Calculated properties

When an ordered monolayer of the thiol C11H24OS (R-SH → RS* + H*, R = 11-hydroxyundecyl, H* on a surface anion) on bare AlN(10-10) (4.32 molecules per nm², 2 per cell) is calculated with BEEF-vdW on rev-vdW-DF2 geometries (remark: this kind of calculation missed its lab check; such changes were mostly too negative), the work function change upon coating (vacuum level shift, no band bending) is -0.24 eV.

We ran HSE06 hybrid DFT on interstitial hydrogen near the interfaces of a ZrO2/SiO2 bilayer dielectric on Si(001) (0.7 Å on the SiO2 side of interface 2, the first interface of SiO2 with ZrO2, bonds to 1 O (q = +1), to 1 Zr (q = -1)) (remark: one site in one model; its depth differs with its charge) and found that its net spin moment of the cell at charge -1 is 0.00 Bohr magnetons, its shortest bond length of the H atom, to Zr, charge state -1 is 1.834 Å and its IAO charge of the H atom, charge state -1 is -0.28 e.

When the band of the rock of NH2 bonded to Ga (2 modes per cell) at the reacting site before the step N-H* + SiMe3(NMe2) → N-SiMe3* + HNMe2 on (10-10) surface of GaN with one NH2 group bonded to each outermost gallium and one hydrogen atom to each outermost nitrogen (A_cell = 1.0 nm²) is calculated with rev-vdW-DF2 (remark: not checked against measurements), the integrated IR absorption intensity per cell, polarised along the surface normal is 0.5 km/mol.

We ran RPBE//rev-vdW-DF2 on the reaction CH3CH2I* → CH2CH2I* + H* on Ir(111) precovered with 1.9 hfac per nm² (1.61 nm² cell, hfac: hexafluoroacetylacetonate) and found that its reverse Ea relative to isolated adsorbed products is 0.65 eV.

We ran LAK on r²SCAN geometries on InAs:Hg (F-43m, N_Hg = 2.8×10²⁰ cm⁻³, 1.56% of In sites) (ordered doping with neutral centers, lattice parameters constrained to undoped r2SCAN+rVV10 values, excluding spin-orbit coupling) (remark: not checked against measurements) and found that its ratio of free-hole concentration to dopant concentration is 1.

When a substitutional tantalum impurity at the cadmium site in cubic ordered Mg0.75Cd0.25Te (No. 215) (chemically ordered alloy) is calculated with r²SCAN+rVV10 with HSE06 band edges (remark: such peaks were too low in GaN), the emission peak energy for radiative electron capture in charge state +2 is 1.79 eV.

When the recoil ejection of Cu from the surface of clean Cu(100) surface after addition of 1.0 Cl/nm² (Cu given momentum along the outward surface normal, 8 Cu-Cu and 1 Cu-Cl bonds to the rest of the surface, Δz = 1.67 Å below the highest atom, 1.01 nm² cell, 0 K) is calculated with r²SCAN molecular dynamics (remark: this method missed its lab check on differences between elements' cohesive energies; it probably has to squeeze past another atom), the threshold recoil energy is 5.20 eV and the Eth(recoil)/E_removal(frozen atoms) is 1.19.

When gaseous WOCl4(NCMe) (name: (acetonitrile)tetrachlorooxotungsten) is calculated with binary-encounter-Bethe (BEB) theory on G0W0 levels//ωB97X-D3(BJ) (remark: not checked against measurements), the total EI cross section (100 eV) is 25.8 Å², the total EI cross section (200 eV) is 20.4 Å², the total EI cross section (500 eV) is 11.9 Å² and the total EI cross section (1000 eV) is 7.19 Å².

When a substitutional tungsten impurity at the hafnium site in hafnon (hafnium silicate) is calculated with HSE06 hybrid DFT (remark: a further charge may be stable), the most positive stable charge state is 2 e and the lowest stable net charge is -4 e.

We ran ωB97M-V//ωB97X-D3(BJ) on the gas-phase DEA channel ScCl2(NiPr2) + e⁻ → ScCl(NiPr2)⁻ (rearranged) + Cl (remark: not checked against measurements) and found that its thermodynamic threshold energy at 0 K is 4.58 eV.

When Fe on Ga's site at the Sb core of the 30° Shockley partial in GaSb (F-43m) (Burgers vector 1/6⟨112⟩, line along ⟨110⟩, glide plane (111), core structure: glide set, with its core atoms paired along the line, one defect per 17.3 Å of line) is calculated with r2SCAN meta-GGA, the shortest bond length of Fe at the dislocation core in the -1 charge state is 2.63 Å, the Loewdin partial charge of the iron atom at the dislocation core, for overall defect charge -1 is 0.86 e, the local magnetic moment of Fe at the dislocation core, charge state -1 (Hirshfeld partitioning) is 3.34 Bohr magnetons, the lowest-energy site to core center distance (q = -1) is 2.3 Å and the excess Voronoi volume of its most stable site in the clean dislocation core, for charge state -1 is 7.0 %.

When an O atom (bonded to 1 In and 2 Ga at 1.83 to 2.09 Å) (the highest in coupling of 3 such) in indium gallium oxide (amorphous, 1 In per 2 Ga) (sample 6, generated by quenching, no defect introduced) is calculated with r²SCAN with semicore states (remark: such values missed their lab check; a learned potential made the glass), the nuclear quadrupole coupling constant C_Q of ¹⁷O is 5.83 MHz.

We ran ωB97M-V//ωB97X-D3(BJ) on the pre-reactive complex for gas-phase ligand exchange between WH(O)F3 and AlH3 to form WH2(O)F2 and AlH2F (multiplicity = 1) (remark: not checked against measurements) and found that its relative enthalpy ΔH at 298 K (isolated reactants taken as zero) is -103.5 kJ/mol.

When NiCl on Ni/Si-terminated NiSi(111) with 7.8 preadsorbed Ni atoms/nm² (lateral cell area: 1.16 nm²) is calculated with rev-vdW-DF2, the closest Ni(ads)–Si(surf) contact is 2.23 Å, the shortest bond from adsorbate Ni to surface Ni is 2.50 Å, the closest Cl(ads)–Ni(surf) contact is 2.33 Å and the intramolecular Ni–Cl bond length of the adsorbed species is 2.25 Å.

When a V_O filled by one H in amorphous In-Sn-O, In:Sn = 1:1 (mean over sites, Fermi level at the conduction band minimum, against ½O2 and ½H2) is calculated with HSE06 (relaxed in HSE06) (remark: a learned potential made the glass; not checked against measurements; some of its traps are shallow in r2SCAN, and may ionise in a larger cell; at some sites another trap is over 1 eV lower), the energy required to form the defect in charge state -1 is 4.48 eV.

When the reaction Si-CH3 + CH3OH → Si-OCH3 + CH4 of one molecule with one Si-CH3 bond in organosilica glass (SiCOH) with Si:CH3 = 3:1 (model composition Si30C10O55H30) (one bond selected for low E_product, r = 1.83 Å, θ(Si–C–X) = 110°/111°/112°, nearest neighbors of attacked Si: 3 O and 1 C, of leaving C: 3 H and 1 Si) is calculated with rev-vdW-DF2 on r²SCAN+rVV10 geometries (remark: the same calculation in r2SCAN+rVV10 missed its lab check on reaction energies; the glass is a bond-switching model), the ΔEr (free gas + empty glass → reacted glass + free gaseous byproduct, < 0 if favorable) is -1.30 eV.

When the complex formed by an interstitial copper atom and a substitutional lutetium impurity at the hafnium site in baddeleyite-type hafnium oxide (charge -1, spin 1/2, about C1 symmetry, nucleus: O with 1 Cu at 1.96 Å, 2 Hf at 2.07 to 2.11 Å and 1 Lu at 2.22 Å, 1.96 Å from the atom with the most spin) is calculated with r²SCAN on HSE06 geometries (remark: this charge is never the stable one; in a test radical the isotropic part was over 25% off the all-electron value), the ¹⁷O isotropic hyperfine coupling constant is -32.7 MHz and the uniaxial hyperfine constant b of the oxygen-17 nucleus (A∥ = a + 2b) is -12.7 MHz.

When gaseous Cr(OAc)3 (name: tris(acetato)chromium) is calculated with ωB97M-V//ωB97X-D3(BJ), the E(cation, optimized) − E(cation, neutral geometry) is -0.70 eV.

When an In atom (with a share of the trapped electrons; neighbours O at 2.09, 2.10 and 2.15 Å; nearest metal In at 2.88 Å; 1.86 Å from the defect) at an O vacancy with one H 2.8 Å away (charge -1; as H on metal; the missing O was bonded to 3 In; the metals nearest to the vacant site are In at 1.9 Å, In at 2.0 Å, In at 2.5 Å, In at 3.1 Å and In at 3.2 Å) in amorphous indium gallium zinc oxide with an atomic ratio of In:Ga:Zn = 4:2:3 is calculated with HSE06 ΔSCF on r²SCAN geometries (remark: not checked against measurements; a learned potential made the glass; metals trap two of the electrons, and in HSE06 such forms are almost never as stable as charge +1; without the cell's charged background, about 0.2 eV higher per unit of positive charge), the XPS chemical shift ΔEb of the In 3d level relative to its mean in the defect-free film is -0.33 eV.

When O_{i} diffusion in zinc telluride (ZnTe) (path: the lowest for long-range travel, charge -2) is calculated with HSE06 hybrid DFT (remark: not checked against measurements), the migration barrier is 1.89 eV, the activation volume for migration (positive when the barrier increases with pressure) is -13.6 Å³, the lowest slope of migration energy vs. tensile biaxial strain in the (001) plane among hop orientations is 25 meV/%, the biaxial strain sensitivity of the activation energy for migration, (001) plane, tension positive, signed maximum over orientations is 62 meV/%, the smallest signed change in migration barrier per unit tensile strain over all orientations, uniaxial stress along [110] is -43 meV/% and the maximum strain derivative of the migration barrier over orientations, uniaxial stress along [110] (tensile strain positive) is 68 meV/%.

When one impact of a neutral 50 eV Ar atom on rearranged form of amorphous Si3N4 with F and NH (incident at 75° from the normal, on a line that passes 1.95 Å from F 0.4 Å below the top and 1.99 Å from H 0.7 Å above the top, slab at 0 K, depths below the host's highest atom, negative above it) is calculated with r²SCAN molecular dynamics (remark: one trajectory, not a mean; a learned potential made the glass), the distance from the projectile to the nearest atom at 25.9 fs is 3.23 Å, the distance from the projectile to the nearest atom at 30.1 fs is 2.98 Å, the distance from the projectile to the nearest atom at 55.5 fs is 2.87 Å, the distance from the projectile to the nearest atom at 76.8 fs is 1.64 Å, the distance from the projectile to the nearest atom at 100.2 fs is 2.18 Å and the distance from the projectile to the nearest atom at 127.9 fs is 3.29 Å.

When the second intermediate in the aqueous cleavage of the Ge-Ge bond of GeH(OH)2-GeH3 (a cluster model of germanium) by HF2⁻ with NH4⁺ (3 further explicit waters, etchant at 1 mol/L, its parts already together, associative path; at this point: with the bond broken and a new group on the center) is calculated with ωB97M-V/SMD//B3LYP-D4, the IAO partial charge of the central Ge is 1.55 e, the q_IAO(leaving Ge) is -0.35 e and the WBI of the newly formed Ge–F bond is 0.61.

We ran r2SCAN meta-GGA on C on Si's site near the interface of SiO2 on the polar faces of 4H-SiC (model 3) (4.1 Å into the amorphous SiO2 from interface 1, the Si face, (0001), of 4H-SiC against SiO2, at a site bonded to 4 O) (remark: one site in one model; one charge is only metastable; includes a wider rearrangement of the stack; the same calculation in HSE06 missed its lab check) and found that its (+1/0) charge transition level above the VBM of 4H-SiC is -1.54 eV.

We ran r2SCAN meta-GGA on a freestanding 1.09-nm-thick (112)-oriented thin film of tetragonal niobium phosphide (NbP) (No. 109) (10 atomic layers thick, different top and bottom surfaces, ordered adsorption of H (3.4 atoms/nm²) on the Nb-terminated top only, conduction along [11-1] at 300 K) (remark: not checked against measurements; magnetic here, unlike the bulk, perhaps spuriously; functionals differ widely on its moments) and found that its conductance per unit width in the ballistic limit is 2.26 G₀/nm, its specific ballistic conductance Gb/A is 0.160 ×10¹⁵ S/m², its ratio of ballistic conductance per cross-sectional area to that of the bulk is 4.53, its fraction of bulk conductivity at the same constant scattering time is 2.50, its majority-spin fraction of the ballistic conductance is 65 % and its ballistic conductance relative to the clean film along the same crystal direction is 0.758.